| Compound | Theory | Remark | Result |
|---|---|---|---|
| trigonal SiO₂(101̄0)/hexagonal ZnO(101̄0) | r2SCAN+rVV10 with HSE06 band edges | - | hole barrier from SiO₂ into ZnO -1.37 eV; electron barrier from ZnO into SiO₂ 3.97 eV |
| face-centered cubic Al(110)/orthorhombic CoAsS(100) interface, coincidence cell 4 | r2SCAN+rVV10 with HSE06 band edges | this method failed a lab check: a barrier's change between two metals on one substrate | barrier height ΦBn 0.784 eV; barrier height ΦBp 1.00 eV |
| face-centered cubic Au(111)/tetragonal KAgO(110) interface, coincidence cell 2 | r2SCAN+rVV10 with HSE06 band edges | this method failed a lab check: a barrier's change between two metals on one substrate | barrier height ΦBn 1.74 eV; barrier height ΦBp 1.22 eV |
| Fe2P-type Pd₂Si(101̄0)/orthorhombic V₂MoO₈(010) interface | r2SCAN+rVV10 with HSE06 band edges | this method failed a lab check: a barrier's change between two metals on one substrate | barrier height ΦBn -0.128 eV; barrier height ΦBp 2.08 eV |